Calculated properties

crystal; symmetry; system; measured; functional; remark; result
TaMoRuCo5; Pmm2, No. 25; -; -; PBEsol; -; average DOS within approximately ±0.2 eV of the Fermi level 0.894 states/eV per atom
Hf3W2C2N3; R3m, No. 160; -; -; r2SCAN; -; calculated E_gap 0.00 eV
Pb4Sn3S7; Imm2, No. 44; -; -; HSE06; -; calculated E_gap 0.22 eV
NiTa2Cl12; P-1, No. 2; -3.6% uniaxial strain along [100], other dimensions held; -; HSE06; -; maximum local spin moment 1.692 μB
InGeTe3; R-3, No. 148; -4.5% biaxial strain in the (0001) plane; -; rev-vdW-DF2; -; calculated E_gap 0.00 eV
BaCaCuZn4Ge3; P-4m2; -1.5% biaxial strain in the (001) plane; -; r2SCAN; -; average volume per atom 19.4 Å³/atom
Ag2CdSnSTe3; Cm, No. 8; Cm order with 50% unlike pairs; -; HISS+SOC; doubtful: it includes the strain energy of another functional's geometry; total energy with respect to the Cm configuration with 67% unlike-atom pairs 0.931 meV/atom
Fe3Co5; Pmm2; on the lattice of Ir3Co5; -; PBEsol; -; "avg. NN distance rNN 2.463 Å; ⟨dNN⟩ (Fe site, 12-fold coordination) 2.583 Å"
CdGeO3; R-3c; on the lattice of ZnGeO3; -; r2SCAN; -; CBM effective mass 0.24 mₑ
SrLaFeSnO6; Pc, No. 7; -; -; MS0; not the ground state; net magnetization 0.50 μ_B/atom
Zn2In3MnS8; R-3m, No. 166; -; -; PBEsol; -; net magnetization 0.29 μ_B/atom
Y2AsPO6; R3m; -; -; HSE06+BSE; -; "binding energy E_bind of the lowest momentum-direct exciton 0.896 eV; photon energy of the first optically allowed exciton resonance 4.002 eV; refractive index n at 589 nm with electron-hole interaction 1.903"
WO3; R-3c; -; -; PET-MAD-S 1.6 (machine-learned potential); -; "isotropic shear modulus μ (Hill approximation) 57.52 GPa; E_VRH 125.2 GPa; stiffness matrix element C11 140.6 GPa; stiffness matrix element C12 -54.94 GPa; stiffness matrix element C13 36.05 GPa; stiffness matrix element C33 212.9 GPa"
Sr4CrFeO6; C2/m, No. 12; -0.8% uniaxial strain along [001]; -; vdW-DF2; -; maximum local spin moment 3.245 μB
HgAl2Te4; P-42m, No. 111; -; -; r2SCAN; -; "isotropic shear modulus μ (Hill approximation) 17.29 GPa; E_VRH 44.37 GPa; stiffness matrix element C11 51.58 GPa; stiffness matrix element C12 34.73 GPa; stiffness matrix element C13 22.92 GPa"
TiGeSe; P4/nmm, No. 129; -; -; PBEsol; -; K0 118 GPa
PtFe15; Pm-3m, No. 221; -; -; PBEsol; -; "average DOS within approximately ±0.4 eV of the Fermi level 0.904 states/eV per atom; electron spin polarization in an energy window around EF 17.50 %; maximum local spin moment 2.399 μB"
ScAgSe2; P3m1, No. 156; -; -; HSE06; -; "calculated minimum direct band gap 2.426 eV; isotropic shear modulus μ (Hill approximation) 19.13 GPa; E_VRH 51.92 GPa; stiffness matrix element C11 92.30 GPa; stiffness matrix element C12 38.80 GPa; stiffness matrix element C13 45.36 GPa"
Mg5Sc3; Cmmm, No. 65; -; -; r2SCAN; without LO-TO splitting; ω_max(Γ) 271 cm^-1
PtCu; Pm-3m, No. 221; -; -; PBEsol; -; "average DOS within approximately ±0.2 eV of the Fermi level 1.248 states/eV per atom; mean magnitude of the group velocity on the Fermi surface 2.895 10⁵ m/s"
Ta2InSe2S2; Cm; -; -; r2SCAN; -; average volume per atom 23.4 Å³/atom
Ti12AlSi5C6; P-62m; -; -; r2SCAN; -; "ρ 4.322 g/cm3; avg. NN distance rNN 2.258 Å; cell parameter a 5.281 Å; unit-cell edge length c 12.95 Å; ⟨dNN⟩ (Ti site, 3-fold coordination) 2.116 Å"
LiGaSe2 (LGSe); P-4m2, No. 115; -; -; PBEsol; -; K0 41 GPa
OsMn2Al3; P4/mmm; -; -; PBEsol; -; E_form -0.26 eV atom⁻¹
TaHf2S4Se2; P3m1, No. 156; -; -; r2SCAN-L; -; average DOS within approximately ±0.2 eV of the Fermi level 0.365 states/eV per atom
MnAl (manganese aluminum); Pm-3m, No. 221; +1.5% uniaxial strain along [111], other dimensions held; unstrained MnAl (τ, P4/mmm): ordered moment 1.94 μB (for Mn); WC; -; "average DOS within approximately ±0.2 eV of the Fermi level 1.037 states/eV per atom; mean magnitude of the group velocity on the Fermi surface 2.610 10⁵ m/s; electron spin polarization in an energy window around EF -81.14 %; maximum local spin moment 1.839 μB; E_strain 2.610 meV/atom; applied uniaxial stress (σ > 0 for tension) 4.394 GPa"
AsSCl; P-1, No. 2; on the lattice of AsSBr; -; MN15; -; calculated E_gap 4.00 eV
Yb3Ag2HgGe3; Cm, No. 8; -; -; PBEsol; -; E_form -0.57 eV atom⁻¹
Ta2MoSi2C5; P3m1, No. 156; P3m1 order with 21% unlike pairs; -; PET-OMAD-S (machine-learned potential); -; total energy with respect to the P3m1 configuration with 43% unlike-atom pairs -27.16 meV/atom
GaNbO4 (gallium niobate); C2/m, No. 12; +1.5% uniaxial strain along [100]; -; r2SCAN; -; calculated E_gap 4.04 eV
Zr6AlGaN2; Amm2; -; -; MS1; -; average DOS within approximately ±0.2 eV of the Fermi level 0.549 states/eV per atom
C3HClTe3; P2_1/c, No. 14; at 2 GPa; -; r2SCAN+D3(BJ); -; "distance from H to its farthest first-shell neighbor 1.082 Å; volume strain εV -10.36 %"